Computed values

GGA-PBEsol gives the As_N defect in β-Si3N4 (space group No. 176) (6h site of nitrogen, -2 charge state, off-site relaxed As) (remark: its small supercell probably lowers the symmetry) an on-site spring constant k_min of arsenic in the most compliant direction of 7.3 eV/Å², a middle eigenvalue of the on-site force-constant matrix of As of 18.6 eV/Å² and an As self-force constant along the stiffest principal axis of 27.0 eV/Å².